DFT results

Ga$_{5}$MoSc$_{2}$ (I4mm, #107), (100) facet, film thickness 15.3 Å
functional: vdW-DF-C09
remark: doubtful: it includes the strain energy of another functional's geometry
surface energy: 1.62 J/m2

AlZn$_{4}$Cu$_{4}$ (I4/mmm, #139), (110) facet, film thickness 11.0 Å
functional: r2SCAN+D4
remark: doubtful: it includes the strain energy of another functional's geometry
surface energy: 1.66 J/m2

ordered Cd$_{0.8}$Zn$_{0.2}$S$_{0.2}$Te$_{0.8}$ (Imm2, #44)
functional: Stillinger-Weber (force field)
bulk modulus: 48 GPa

Pt$_{8}$Co (I4/mmm, #139)
functional: r²SCAN
lowest optical phonon at the zone centre (negative if imaginary): 92.63 cm⁻¹

Cd5S3Te2 (Cm)
functional: HSE06
calculated widest gap near the Fermi level: 1.307 eV
calculated gap between filled and empty levels: 1.307 eV
measured: CdS0.6Te0.4 (alloy): optical gap 1.54 eV (film, direct allowed transition, Tauc plot)

potassium pentaselenide (C2/m, #12), (010) facet, film thickness 12.4 Å
functional: HSE12s
calculated band gap: 1.58 eV

BiScSb$_{2}$Se$_{6}$ (Cm, #8)
functional: LDA
remark: doubtful: it includes the strain energy of another functional's geometry
formation energy: -0.61 eV/atom

Al$_{5}$Ga$_{3}$N$_{7}$As (Cm, #8), Sn-for-Ga substitution (site 1 of 3), site fraction 1/6
functional: r²SCAN
lattice constant a: 22.14 Å
lattice constant b: 3.197 Å
lattice constant c: 5.662 Å
change in volume per atom: 1.792 %

TaHf$_{3}$Se$_{8}$ (P-3m1, #164)
functional: r²SCAN
density of states within about 0.4 eV of the Fermi level: 0.235 states/eV per atom

RuRhPtAl3 (Amm2)
functional: PBEsol
lowest optical phonon at the zone centre (negative if imaginary): 111.3 cm⁻¹

antimony(III) sulfide (P2$_{1}$/m, #11), two-dimensional (2D) nanosheet, thickness 1 layer
functional: r2SCAN+D3(BJ)
cleavage energy: 0.41 J/m2

Al$_{5}$Rh$_{4}$Ru (P4/mmm, #123), (110) facet, film thickness 8.4 Å
functional: PBEsol
work function: 4.86 eV

ordered Sc$_{0.4}$In$_{0.6}$N (R3m, #160)
functional: r²SCAN
volume: 15.1 Å³/atom

palladium diselenide, film with its surfaces parallel to the (11-20) planes, t ≈ 8 Å, outermost Pd atoms replaced with Sn
functional: HISS
calculated band gap: 0.00 eV

EuCo2Si2 (I4/mmm)
functional: HSE06
net magnetic moment: 1.42 μB/atom

ordered Mg$_{0.25}$Cd$_{0.25}$Hg$_{0.5}$Te (R3m, #160), (11-20) facet, film thickness 6.9 Å
functional: PBEsol
electron affinity: 3.90 eV

MnCr$_{5}$Ta$_{6}$ (Immm, #71)
functional: r2SCAN+SOC
calculated band gap: 0.00 eV

Hf2Al (P63/mmc)
functional: PET-OMAD-S (machine-learned potential)
formation energy: -0.29 eV/atom

CsCl-type InRh (Pm-3m, #221), Mn-for-In substitution, site fraction 1/16
functional: PBEsol
density of states within about 0.4 eV of the Fermi level: 0.472 states/eV per atom
spin polarisation near the Fermi level: -0.12 %
net spin moment of the cell: 4.64 μB
largest spin moment on one atom: 3.927 μB

HfSnS2Se2 (C2/m), Sb substituting for Sn (next to 4 S and 2 Se), 1 in 4
functional: BEEF-vdW
remark: doubtful: the moment doesn't fit the electron count, so bands are partly filled on this k-mesh
net spin moment of the cell: 0.558 μB
largest spin moment on one atom: 0.075 μB

Zn$_{4}$Cd$_{2}$S$_{5}$Se (Pm, #6)
functional: HSE06
calculated widest gap near the Fermi level: 2.557 eV
calculated gap between filled and empty levels: 2.557 eV

cobalt (Fm-3m, #225), Sc substitutional, site fraction 1/27
functional: SevenNet-l3i5 (machine-learned potential)
substitution energy: -0.38 eV

ordered Mg$_{0.8}$Zn$_{0.2}$In (P-1, #2), (001) facet, film thickness 13.5 Å
functional: PBEsol
surface energy: 0.68 J/m2

RhLiNa$_{2}$H$_{6}$ (Fm-3m, #225), neutral vacant Na site, 40-atom supercell, referenced to the pure elements
functional: rSCAN
remark: doubtful: it includes the strain energy of another functional's geometry
formation energy: 4.06 eV

CuNiYMg (F-43m, #216), neutral vacant Cu site, cell size N$_{atoms}$ = 32
functional: PBEsol
density of states within about 0.4 eV of the Fermi level: 0.676 states/eV per atom

Mg2Rh (I4/mmm), (110) surface, 4.5 Å film
functional: WC
density of states within about 0.2 eV of the Fermi level: 0.714 states/eV per atom

PtPd4Cu4 (I4/mmm)
functional: r²SCAN
formation energy: -0.10 eV/atom

AlIn$_{2}$Sc$_{3}$N$_{6}$ (Amm2, #38)
functional: MACE-MPA-0 (machine-learned potential)
formation energy: -1.01 eV/atom

SnSc$_{5}$Te$_{5}$ (C2/m, #12), (100) facet, film thickness 12.2 Å
functional: PBEsol
calculated band gap: 0.00 eV

cubic perovskite caesium cadmium bromide
functional: LAK
mean electron effective mass: 0.21 m_e

phosphorus, O substitutional in a sheet, site fraction 1/48
functional: r2SCAN+D4
remark: doubtful
work function: 4.86 eV

Ni3In (Pm-3m), Ca substituting for Ni, 1 in 24
functional: r²SCAN
density of states within about 0.4 eV of the Fermi level: 0.807 states/eV per atom
spin polarisation near the Fermi level: -42.79 %
net spin moment of the cell: 5.347 μB
largest spin moment on one atom: 0.488 μB